DFT results

With r²SCAN+rVV10, we obtain for acetic acid adsorbed on bare bixbyite In2O3(111) (coverage 0.56 per nm², intact) (remark: at best metastable, as a reacted form is lower in r2SCAN+rVV10) a shortest interfacial O-In bond, adsorbate O to substrate In of 2.10 Å, a shortest interfacial C-O bond, adsorbate C to substrate O of 1.49 Å, a shortest hydrogen bond (O-H···O), adsorbate H to acceptor of 2.18 Å, a largest Δd(C-O) on adsorption of 0.161 Å, a largest C-C bond length change upon adsorption of 0.019 Å and a largest Δd(C-H) on adsorption of 0.006 Å.